Simulation summary

Task: estimate the r2SCAN result for CdCaBaBr6 in P-31c.
Answer: r2SCAN band gap without spin-orbit coupling 4.25 eV

Task: estimate the r²SCAN+rVV10 result for CaZrBi in P4/nmm.
Answer: avg. Bader charge (Ca) 1.34 e, avg. Bader charge (Zr) 0.49 e and avg. Bader charge (Bi) -1.83 e

Task: estimate the r²SCAN+rVV10 result for LiH2F3 in Pnma.
Answer: valence-band density-of-states effective mass 8.1 mₑ, Nv at 300 K 5.8e+20 cm^-3 and valence-band separation Ev1 − Ev2 0.00 eV

Task: estimate the r2SCAN result for NiY6As2 in P-62m.
Answer: main component Vzz of the EFG tensor at Ni 6.60 ×10²¹ V/m², EFG asymmetry (Ni) 0.00, absolute value of eQV_zz/h at the nickel nucleus 25.9 MHz, position of the highest-frequency peak in the nickel NQR spectrum 12.9 MHz, main component Vzz of the EFG tensor at As -2.23 ×10²¹ V/m² and EFG asymmetry (As) 0.00

Q: What does r²SCAN+SOC give for Y7CoCl12 in R-3?
A: The hole-band spin splitting is 0.00 meV, the coefficient α of the SOC-induced valence-band spin splitting is 0.00 eV Å, the magnitude of the conduction-band spin splitting is 0.00 meV and the CB spin-splitting coefficient α is 0.00 eV Å.

Q: What does r2SCAN give for C15 W2Hf?
A: The elastic stiffness C11 is 349 GPa, the elastic stiffness C12 is 173 GPa and the elastic stiffness C44 is 114 GPa.

Task: estimate the r²SCAN+rVV10 result for Tl5PuSe4 in C2/m.
Answer: Se 4p orbital occupancy per atom 4.5 and centre of gravity of the occupied Se 4p states with respect to the top of the valence band -2.30 eV

Q: What does r²SCAN+U give for PuTl2LiF6 in Pmmn?
A: The magnetization is 0.33 T.

Task: estimate the r2SCAN result for RhNiAs6 in C2/m.
Answer: shortest Ni–As distance 2.39 Å and shortest Rh–As distance 2.44 Å

Task: estimate the r2SCAN result for Au3NiLa3 in Imm2.
Answer: main component Vzz of the EFG tensor at Ni 6.10 ×10²¹ V/m², EFG asymmetry (Ni) 0.62, absolute value of eQV_zz/h at the nickel nucleus 23.9 MHz and position of the highest-frequency peak in the nickel NQR spectrum 12.7 MHz

Q: What does r2SCAN give for CrRbP2O5S2 in C2?
A: The average volume per atom is 19.1 A^3/atom.

Task: estimate the HSE06 result for GaCoLiF6 in P42nm.
Answer: largest unsigned sphere-projected magnetic moment among cobalt sites 2.66 Bohr magnetons

Q: What does r²SCAN+U give for Cr2MgO6 in C2/m?
A: The average spin moment per Cr atom including induced moments is 1 Bohr magnetons.

Q: What does r²SCAN+U give for CsFeF4 in Pmma?
A: The avg. Bader charge (Cs) is 0.93 e, the avg. Bader charge (Fe) is 2.15 e and the avg. Bader charge (F) is -0.77 e.

Task: estimate the r²SCAN+U result for NiMoO(PO4)2 in Pnma.
Answer: energy separation between the spin-up and spin-down valence band maxima 0.20 eV and spin splitting between the conduction band edges 0.10 eV

Task: estimate the r2SCAN result for Ir4MnW3 in I4/mmm.
Answer: W-5d N(EF) per eV per W atom 0.60, Mn-3d N(EF) per eV per Mn atom 0.49 and Ir-5d N(EF) per eV per Ir atom 0.32